Simulation summary

r2SCAN+rVV10 gives triclinic C17H14CuN5S in P-1 a bulk modulus of 14 GPa.

r2SCAN+rVV10 predicts that cubic La6Sn2NF in Fm-3m has a bulk modulus of 69 GPa.

r²SCAN predicts that hexagonal Eu4Mg3H14 in P-62m has a bulk modulus of 46 GPa.

r²SCAN predicts that monoclinic Ti6O11(OH)2 (protonated hexatitanate) in C2/m has a bulk modulus of 94 GPa.

r²SCAN gives tetragonal Pd2CuAl in I4/mmm a bulk modulus of 177 GPa.

r²SCAN gives HfTa5 in Cmmm a bulk modulus of 178 GPa.

r²SCAN predicts that orthorhombic CaNi5As2 in Immm has a bulk modulus of 136 GPa.

r²SCAN predicts that cubic Ta3CoAl2N in Fd-3m has a bulk modulus of 228 GPa.

r²SCAN predicts that tetragonal La2ScIr4Ga3 in P-4m2 has a bulk modulus of 132 GPa.

r²SCAN predicts that monoclinic Ba8RhIn2 in C2/m has a bulk modulus of 10 GPa.

r²SCAN predicts that tetragonal NdRh2Si2 in I4/mmm has a bulk modulus of 151 GPa.

r²SCAN gives monoclinic GeIrS in P21/c a bulk modulus of 157 GPa.

r2SCAN+rVV10 predicts that C15H9N in Fdd2 has a bulk modulus of 16 GPa.

r2SCAN+rVV10 predicts that Tb7MnI12 in R-3 has a bulk modulus of 22 GPa.

r²SCAN gives Ti4Cr2Ge5 in Ibam a bulk modulus of 120 GPa.

r2SCAN+rVV10 predicts that trigonal IrPCl2 in P3m1 has a bulk modulus of 45 GPa.